According to HSE06, a Si atom (bonded to 3 O at 1.61 to 1.72 Å and 1 C at 1.79 Å; 3.0 Å from the defect's centre; 0.4 Å into the amorphous SiO2 from the interface) at Si on C's site (charge +2; 2.6 Å into the 4H-SiC from the interface) in a stack of SiO$_2$ on (11-20) 4H-SiC (remark: one small model of the interface; includes a wider rearrangement of the stack; atoms move off their sites) has an intrinsic-atomic-orbital (IAO) charge of Si (ground state) of 1.61 e. According to HSE06, a Si atom (bonded to 4 Si at 2.36 to 2.60 Å; 2.2 Å from the defect's centre; 7.9 Å into the Si from the other interface) at a Si vacancy (charge -2; 9.3 Å into the Si from the interface) in a stack of Si$_3$N$_4$ on (001)-oriented Si (remark: one small model of the interface) has an intrinsic-atomic-orbital (IAO) charge of Si (ground state) of -0.10 e. According to HSE06, a Si atom (bonded to 1 H at 1.58 Å and 3 Si at 2.33 to 2.34 Å; bonded to the added H; 5.9 Å into the Si from the interface) at interstitial H (charge +1; 6.8 Å into the Si from the interface) in a stack of coherent Si$_{0.5}$Ge$_{0.5}$/Si(001) heterostructure with Si$_{0.5}$Ge$_{0.5}$ strained to the substrate (remark: one small model of the interface) has an intrinsic-atomic-orbital (IAO) charge of Si (ground state) of 0.23 e.